When the band of the O-H stretch of OH bonded to Si (one mode per cell) at the reacting site after the step O-H* + O-Hf(NEtMe)3* → (O)2Hf(NEtMe)2* + HNEtMe (earlier: Hf(NEtMe)4 binds at O-H and loses NEtMe as HNEtMe) on amorphous SiO2 with 4.1 OH per nm² (1.5 nm² cell) is calculated with DFT-PBEsol (remark: one small patch, and a learned potential made the glass; the product may have lower forms), the mean length of the stretching bonds is 0.977 Å. We ran r²SCAN+rVV10 on the band of the N-H stretch of NH bonded to two Si (one mode per cell) at the reacting site after the step N-H* + MoCl5 → N-MoCl4* + HCl on β-Si3N4(0001) surface terminated with 6.0 NH2 and 6.0 NH per nm² (1.5 nm² surface cell) (remark: the product may have lower forms) and found that its mean length of the stretching bonds is 1.016 Å and its Cartesian force constant between the bond's two atoms (along the bond) is 40.1 eV/Å². When the band of the antisymmetric B-Cl stretch of Cl bonded to B (one mode per cell) at the reacting site after the step BCl3(g) → BCl2* + Cl* (at the two atoms of one dimer (bare Si and bare Si)) on Si(001)-(2×1):H surface (termination intact outside the sites involved) (2.4 nm² surface cell) is calculated with rev-vdW-DF2 (remark: the product may have lower forms), the mean length of the stretching bonds is 1.754 Å. When the band of the C-C stretch of CH bonded to two C (the 2nd highest in wavenumber of 3 such; one mode per cell) at the reacting site after the step OH* + aniline → NHPh* + H2O on hydroxylated monoclinic HfO2(-111), with 2.3 terminal OH and 2.3 bridging OH per nm² (1.3 nm² cell) is calculated with DFT-PBEsol (remark: the product may have lower forms), the mean length of the stretching bonds is 1.400 Å.